Computed values

RbCaBrCl2 (P4/mmm) / r²SCAN+rVV10 / m_e* (∥ ab): 0.41 m0 / electron effective mass along c: 0.42 m0
CoRbSbF6 (P3) / r²SCAN+U / m_e* (∥ ab): 16 m0
Fe3MnO5 (Cmcm) / r²SCAN+U / electron effective mass along c: 5.7 m0 / electron effective mass along a: 12 m0 / electron effective mass along the b axis: 24 m0
V2ZnBa2O8 (P21/c) / r2SCAN meta-GGA / electron effective mass m_e* at 3° from the (001) normal: 2.2 m0 / conduction-band effective mass at 3° from the a axis: 7.8 m0
rutile MgF2 (P42/mnm) / r2SCAN meta-GGA / m_e* (∥ ab): 0.55 m0 / electron effective mass along c: 0.52 m0
VCrMgO4 (Imma) / r²SCAN+U / electron effective mass along the b axis: 5.2 m0 / electron effective mass along c: 5.5 m0 / electron effective mass along a: 6.1 m0
ZnLi4Br6 (Cc) / r²SCAN+rVV10 / electron effective mass m_e* at 9° from the (001) normal: 0.33 m0 / electron effective mass along the b axis: 0.41 m0 / conduction-band effective mass at 9° from the a axis: 0.43 m0
AgCaCl3 (C2/m) / r²SCAN+rVV10 / conduction-band effective mass at 2° from the a axis: 0.56 m0 / electron effective mass along the b axis: 0.58 m0 / electron effective mass m_e* at 2° from the (001) normal: 0.72 m0
RaOHCl (Pnma) / r2SCAN meta-GGA / electron effective mass along the b axis: 0.34 m0 / electron effective mass along a: 0.34 m0 / electron effective mass along c: 0.35 m0
Ca3CeNp2N6 (C2/m) / r2SCAN meta-GGA / electron effective mass along the b axis: 6.5 m0 / electron effective mass along c: 42 m0
ZrLi2TeO6 (R3) / r2SCAN meta-GGA / m_e* (∥ ab): 0.85 m0 / electron effective mass along c: 0.70 m0
Na4Y3AsS8 (R-3m) / r2SCAN meta-GGA / m_e* (∥ ab): 0.37 m0 / electron effective mass along c: 0.64 m0
SnSr2S3 (Immm) / r²SCAN+rVV10 / electron effective mass along the b axis: 0.079 m0 / electron effective mass along a: 1.8 m0 / electron effective mass along c: 6.6 m0
Cs2CdCl3F (Immm) / r²SCAN+rVV10 / electron effective mass along the b axis: 0.42 m0 / electron effective mass along c: 0.55 m0 / electron effective mass along a: 0.56 m0
Sr3P2O2S6 (P-3m1) / r2SCAN meta-GGA / m_e* (∥ ab): 0.42 m0 / electron effective mass along c: 1.2 m0
C12H12CdI2N6 (P-1) / r²SCAN+rVV10 / electron effective mass at 9° from the b axis: 4.2 m0 / m_e* at 8° from the (100) plane normal: 7.1 m0 / m_e* at 5° from c: 44 m0
α-Mo2HfO8 / r²SCAN+rVV10 / m_e* (∥ ab): 0.79 m0 / electron effective mass along c: 7.2 m0
ScCaKBr6 (P-31c) / r²SCAN+rVV10 / m_e* (∥ ab): 22 m0 / electron effective mass along c: 32 m0
C17H18N2O (P-1) / r²SCAN+rVV10 / conduction-band effective mass at 19° from the a axis: 6.6 m0 / electron effective mass m_e* at 23° from the (001) normal: 22 m0 / electron effective mass at 18° from the b axis: 24 m0
Cs2Y2USe6 (C2/m) / r²SCAN+rVV10 / electron effective mass along a: 4.5 m0 / electron effective mass along the b axis: 6.3 m0
Ga2BiBO6 (C2/c) / r2SCAN meta-GGA / electron effective mass along the b axis: 1.2 m0 / electron effective mass m_e* at 2° from the (001) normal: 2.2 m0 / conduction-band effective mass at 2° from the a axis: 3.5 m0
RbCuCl3 (Pbcn) / r²SCAN+rVV10 / electron effective mass along the b axis: 8.3 m0 / electron effective mass along c: 14 m0
Ta3PuCs2O12 (R-3m) / r2SCAN meta-GGA / m_e* (∥ ab): 2.6 m0 / electron effective mass along c: 1.4 m0
Cd4GeSe6 (Cc) / r²SCAN+rVV10 / effective electron mass at 11° to the [10−1] direction: 0.17 m0 / effective electron mass at 11° to the [101] direction: 0.18 m0 / electron effective mass along the b axis: 0.19 m0
PbLi2GeBr6 (R3) / r²SCAN+rVV10 / m_e* (∥ ab): 1.3 m0 / electron effective mass along c: 0.99 m0
Ca3Al2As4 (C2/c) / r2SCAN meta-GGA / m_e* at 4° from c: 0.56 m0 / electron effective mass along the b axis: 1.3 m0 / m_e* at 4° from the (100) plane normal: 1.5 m0
C6H6NO6PZn (P21/m) / r²SCAN+rVV10 / effective electron mass at 5° to the [101] direction: 9.1 m0 / electron effective mass along the b axis: 9.9 m0
PaNaCsS3 (P21/m) / r²SCAN+rVV10 / electron effective mass along the b axis: 5.8 m0 / electron effective mass along a: 9.0 m0
MoBi3O7 (C2) / r²SCAN+U / electron effective mass along the b axis: 2.4 m0 / electron effective mass along a: 3.3 m0 / effective mass of electrons along the ab-plane normal: 13 m0
KPH2Cl8 (P-1) / r²SCAN+rVV10 / effective electron mass at 20° to the [10−1] direction: 2.0 m0 / effective electron mass at 23° to the [1−10] direction: 2.6 m0 / effective electron mass at 17° to the [110] direction: 12 m0
HgGeWO6 (P312) / r2SCAN meta-GGA / m_e* (∥ ab): 0.53 m0 / electron effective mass along c: 1.0 m0
PuScCaO6 (P-31c) / r2SCAN meta-GGA / m_e* (∥ ab): 17 m0 / electron effective mass along c: 30 m0